DFT results

GGA-PBEsol predicts that C₂GeSi₅ (space group I4̄2m, No. 121) has a theoretical density of 3.324 g/cm3, an average nearest-neighbor distance of 2.059 Å, a cell length a of 4.838 Å, a c of 10.12 Å, an average distance between Ge and its 2 nearest neighbours of 2.318 Å and an average distance between Si and its 2 nearest neighbours of 2.039 Å.

GGA-PBE gives BaHf₂O₆Sr (space group Cmmm, No. 65) a theoretical density of 7.813 g/cm3, an average nearest-neighbor distance of 2.228 Å, a cell length a of 8.288 Å, a unit cell dimension b of 8.326 Å, a c of 4.176 Å and an average distance between Hf and its 5 nearest neighbours of 2.087 Å.

GGA-PBEsol gives Pt₃Si₂ (space group Cmcm, No. 63) a theoretical density of 14.31 g/cm3, an average nearest-neighbor distance of 2.483 Å, a cell length a of 3.254 Å, a unit cell dimension b of 12.10 Å, a c of 7.564 Å and an average distance between Si and its 7 nearest neighbours of 2.522 Å.

PBE+D3(BJ) predicts that S₃Sb₄SeTe₂ (space group Pm, No. 6) has a theoretical density of 5.703 g/cm3, an average nearest-neighbor distance of 2.735 Å, a cell length a of 7.016 Å, a unit cell dimension b of 4.037 Å, a c of 9.708 Å and a lattice angle β of the conventional cell of 103.8 degrees.